Simulation summary

Crystal & Symmetry & Case & Theory & N(EF) [states/(eV atom)] \\
\hline
tetragonal AlTi & P4/mmm, no. 123 & randomly distributed C interstitials, N_defects/N_sites = 5.9/100 & r2SCAN on PBEsol geometries & 0.71 \\